DFT results

At the r2SCAN with HSE06 band edges level, Agᵢ in body-centered tetragonal NbO₂ (No. 88) (remark: a further charge may be stable; a lower state may be missing) shows a highest stable charge of 1 e and a lowest stable charge of 0.00 e. According to HSE, Cu_Ga in ordered Ga₀.₅Al₀.₅Sb (No. 115) (chemically ordered alloy) (remark: this method missed its lab check) has a highest stable charge of 0.00 e and a lowest stable charge of -2 e. According to r2SCAN with HSE06 band edges, Ag on Zn's site in Zn4SeS3 (P-43m) (an ordered alloy) (remark: a further charge may be stable; this method missed its lab check) has a highest stable charge of 0.00 e and a lowest stable charge of -1 e. At the DD-RSH-CAM level, Mn_B in Al₇BN₈ (No. 8) (chemically ordered alloy) (remark: a charge may not be stable; a further charge may be stable; this method missed its lab check) shows a highest stable charge of 2 e. According to r2SCAN+rVV10 with HSE06 band edges, Ru on Bi's site in rhombohedral Bi2Te3 (R-3m) (remark: this method missed its lab check) has a highest stable charge of 1 e and a lowest stable charge of -1 e. According to DD-RSH-CAM, Sc_Ti in cubic O₃SrTi (remark: this method missed its lab check) has a highest stable charge of 1 e and a lowest stable charge of -1 e. At the DD-RSH-CAM level, interstitial Ru in Si2CN4 (Aea2) (remark: a lower state may be missing; the carriers may be the host's own; a charge may not be stable; a further charge may be stable; this method missed its lab check) shows a highest stable charge of 3 e and a lowest stable charge of -4 e. According to DD-RSH-CAM, Y_Mg in normal spinel Al₂MgO₄ (remark: a lower state may be missing; the carriers may be the host's own; a further charge may be stable; this method missed its lab check) has a highest stable charge of 1 e. According to HSE, K_Mg in MgO (remark: a charge may not be stable; a further charge may be stable; not checked against measurements) has a highest stable charge of 1 e. At the DD-RSH-CAM level, Rh_Hf in ordered Hf₀.₅Zr₀.₅O₂ (No. 4) (chemically ordered alloy) (remark: the carriers may be the host's own; a charge may not be stable; a further charge may be stable) shows a highest stable charge of 3 e. According to HSE, Ba_Al in ordered Ga₀.₈₇₅Al₀.₁₂₅As (No. 216) (chemically ordered alloy) (remark: not checked against measurements) has a highest stable charge of 1 e and a lowest stable charge of -1 e. According to HSE, Be on Al's site in GaAl3P4 (P-43m) (an ordered alloy) (remark: not checked against measurements) has a highest stable charge of 0.00 e and a lowest stable charge of -1 e. According to HSE, Sn_S in ordered GeSe₀.₇₅S₀.₂₅ (No. 2) (chemically ordered alloy) (remark: a further charge may be stable; a charge may not be stable) has a highest stable charge of 4 e. According to DD-RSH-CAM, interstitial O in monoclinic As2Se3 (P21/c) (remark: a lower state may be missing; the guest may have taken a host atom's site; this method missed its lab check) has a highest stable charge of 2 e. According to DD-RSH-CAM, Pd_Al in Al₃N₄Y (No. 8) (ordered alloy, Wyckoff position 2a, coordinated by 4 N at an average distance of 1.95 Å) (remark: a further charge may be stable) has a highest stable charge of 3 e and a lowest stable charge of -3 e. At the HSE level, Sb_Al in luzonite Ga₀.₇₅Al₀.₂₅As (chemically ordered alloy) shows a highest stable charge of 2 e and a lowest stable charge of 0.00 e.